Computed values

MeSO3H adsorbed on α-cristobalite SiO2(101) with 4.9 single silanols per nm², adsorbed as the whole molecule, 0.61 per square nanometre by r2SCAN+rVV10 (remark: this method missed its lab check) => E_slab+ads − E_slab − E_ads,free -1.00 eV